formula  space group  case  theory  lattice parameter a [angstrom]  c [angstrom]  average distance from the dopant site to its 3 nearest neighbors [angstrom]  change in average atomic volume [%]
In2Ga2Se3Te  P3m1  Cl substituting for Se (site 2 of 3), 8.33% Cl  r²SCAN+D3(BJ)  3.974  16.70  2.703  -0.007